DFT results

LiF(100), ligand transfer F* + Al(CH3)2(OCH3) → OCH3* + AlF(CH3)2, which hands OCH3 to a top Li atom (originally bonded to 5 F), 1.18 nm² cell by r2SCAN+rVV10 → Bader charge of the reacting F atom at the transition state -0.92 e, Bader charge of the reacting Al atom at the transition state 2.49 e, Bader charge of the reacting O atom at the transition state -1.38 e